Br6 Ce1 Hg2 In3 [C2/m, No. 12]
functional: HSE06
calculated bandgap energy: 0.00 eV

Eu1 H6 Mn1 Na1 [F-43m, No. 216]
functional: HSE06
calculated bandgap energy: 1.37 eV